First-principles data

MgO (Fm-3m), Zr on Mg's site, in its lowest form at each charge by r2SCAN (remark: not checked against measurements) => (1+/0) donor level above the valence band 5.08 eV, rate of change with pressure of ET − EV for the (+1/0) level 6 meV/GPa, pressure coefficient of the energy separation from the (+1/0) level up to the CBM 55 meV/GPa